When Pt₄Ni₅ (#139) is calculated with GGA-PBEsol, the magnetic moment is 0.51 μ_B/atom.
We ran GGA-PBEsol on Mn₃Si (trimanganese silicide) (#225) (remark: doubtful) and found that its magnetic moment is 0.27 μ_B/atom.
We ran LDA+U on the (010) surface of FeNb2O6 (C2/m) (5.6 Å film) and found that its magnetic moment is 0.44 μ_B/atom.
We ran HSE on the FeCuO (110) surface (#129) (8.0 Å film) (remark: not the ground state) and found that its magnetic moment is 1.32 μ_B/atom.
We ran GGA-PBEsol on the (111) surface of TmPt3 (Pm-3m) (4.7 Å film) and found that its magnetic moment is 0.46 μ_B/atom.
When the Fe₆SiGe₂ (10-10) surface (#189) (5.6 Å film) is calculated with GGA-PBEsol, the magnetic moment is 1.44 μ_B/atom.
We ran TM on an atomically thin sheet of Ti₂MnTe₆ (#12) (1 layer) and found that its magnetic moment is 0.33 μ_B/atom.
When Sr₄Ir₂CoPt (#6) is calculated with TM, the magnetic moment is 0.23 μ_B/atom.